First-principles data

With PET-OMat-S (machine-learned potential), we obtain for monoclinic TaWV₂C₄ (tantalum tungsten vanadium carbide) (C2/m, monoclinic) (remark: without LO-TO splitting) a highest phonon wavenumber at q = 0 (without LO–TO splitting) of 694 cm⁻¹.
With vdW-DF-cx, we obtain for trigonal Ca₆SO₂I₆ (P-31m, trigonal) (remark: without LO-TO splitting) a highest phonon wavenumber at q = 0 (without LO–TO splitting) of 319 cm⁻¹.
With PET-MAD-S 1.6 (machine-learned potential), we obtain for rhombohedral MgCa₃C₄N₈ (R-3m, rhombohedral) (remark: without LO-TO splitting) a highest phonon wavenumber at q = 0 (without LO–TO splitting) of 2007 cm⁻¹.
With rVV10, we obtain for orthorhombic C₈H₆Br₂N₂ (Pca2₁, orthorhombic) (remark: without LO-TO splitting) a highest phonon wavenumber at q = 0 (without LO–TO splitting) of 3290 cm⁻¹.
With hybrid DFT (HSE06), we obtain for rhombohedral CaCrBr₆ (calcium chromium bromide) (R-3, rhombohedral) (remark: without LO-TO splitting) a highest phonon wavenumber at q = 0 (without LO–TO splitting) of 245 cm⁻¹.
Calculations on tetragonal NiIn₅ intermetallic (P4/mmm, tetragonal) with MACE-MPA-0 (machine-learned potential) (remark: without LO-TO splitting) yield a highest phonon wavenumber at q = 0 (without LO–TO splitting) of 131 cm⁻¹.
Calculations on tetragonal Ti₈GaN₄ (titanium gallium nitride) (I4/m, tetragonal) with MACE-MPA-0 (machine-learned potential) (remark: without LO-TO splitting) yield a highest phonon wavenumber at q = 0 (without LO–TO splitting) of 586 cm⁻¹.
With DFT (PBEsol), we obtain for hexagonal SrAg₂Ga₃ intermetallic (P6/mmm, hexagonal) (remark: without LO-TO splitting) a highest phonon wavenumber at q = 0 (without LO–TO splitting) of 203 cm⁻¹.
With r2SCAN+D3(BJ), we obtain for triclinic C₃H₃N₃S₃ (P-1, triclinic) (at 1 GPa) (remark: without LO-TO splitting) a highest phonon wavenumber at q = 0 (without LO–TO splitting) of 3337 cm⁻¹.
With PET-MAD-S 1.6 (machine-learned potential), we obtain for rhombohedral Mg₂PbHg₄Te₇ (magnesium lead mercury telluride) (R3m, rhombohedral) (remark: without LO-TO splitting) a highest phonon wavenumber at q = 0 (without LO–TO splitting) of 256 cm⁻¹.
Calculations on rhombohedral Zn₃CdS₃Te (R3m, rhombohedral) with PET-OMat-S (machine-learned potential) (remark: without LO-TO splitting) yield a highest phonon wavenumber at q = 0 (without LO–TO splitting) of 276 cm⁻¹.
Calculations on monoclinic Ti₅WC₂ (titanium tungsten carbide) (Pm, monoclinic) with PET-OMat-S (machine-learned potential) (remark: without LO-TO splitting) yield a highest phonon wavenumber at q = 0 (without LO–TO splitting) of 721 cm⁻¹.
Calculations on RbTl3I4 (Cmmm) with AM05 (remark: without LO-TO splitting) yield a highest phonon wavenumber at q = 0 (without LO–TO splitting) of 79 cm⁻¹.
Calculations on hexagonal BaAu₃Ni₂ intermetallic (P6/mmm, hexagonal) with DFT (PBEsol) (remark: without LO-TO splitting) yield a highest phonon wavenumber at q = 0 (without LO–TO splitting) of 237 cm⁻¹.
With PET-OMAD-S (machine-learned potential), we obtain for trigonal Cd₂Al₃ intermetallic (P-3m1, trigonal) (remark: without LO-TO splitting) a highest phonon wavenumber at q = 0 (without LO–TO splitting) of 227 cm⁻¹.
Calculations on ZrTe2 (P-3m1) with optB88-vdW (remark: without LO-TO splitting) yield a highest phonon wavenumber at q = 0 (without LO–TO splitting) of 206 cm⁻¹.
Calculations on rhombohedral Mg₂YBiO₆ (magnesium yttrium bismuth oxide) (R3, rhombohedral) with SevenNet-l3i5 (machine-learned potential) (remark: without LO-TO splitting) yield a highest phonon wavenumber at q = 0 (without LO–TO splitting) of 588 cm⁻¹.
With DFT (PBEsol), we obtain for BaAuF5 (P-1) (remark: without LO-TO splitting) a highest phonon wavenumber at q = 0 (without LO–TO splitting) of 582 cm⁻¹.
With r2SCAN+D3(BJ), we obtain for triclinic C₁₀H₁₂O₈ (P-1, triclinic) (at 3 GPa) (remark: without LO-TO splitting) a highest phonon wavenumber at q = 0 (without LO–TO splitting) of 3244 cm⁻¹.
Calculations on monoclinic ordered OsAl₁.₅Ga₀.₅ (C2, monoclinic) with DFT (PBEsol) (remark: without LO-TO splitting) yield a highest phonon wavenumber at q = 0 (without LO–TO splitting) of 461 cm⁻¹.
With DFT (PBEsol), we obtain for tetragonal Ba₂Ag₄InSi₃ (barium silver indium silicide) (P-4m2, tetragonal) (remark: without LO-TO splitting) a highest phonon wavenumber at q = 0 (without LO–TO splitting) of 271 cm⁻¹.
Calculations on tetragonal BaSb₅O₈ (P4/m, tetragonal) with DFT (PBEsol) (remark: without LO-TO splitting) yield a highest phonon wavenumber at q = 0 (without LO–TO splitting) of 650 cm⁻¹.
With MACE-MPA-0 (machine-learned potential), we obtain for monoclinic MnFe₂Co₃ intermetallic (C2/m, monoclinic) (remark: without LO-TO splitting) a highest phonon wavenumber at q = 0 (without LO–TO splitting) of 252 cm⁻¹.
Calculations on tetragonal LaFe₂Zn₂C (lanthanum iron zinc carbide) (P4/mmm, tetragonal) with DFT (PBEsol) (remark: without LO-TO splitting) yield a highest phonon wavenumber at q = 0 (without LO–TO splitting) of 533 cm⁻¹.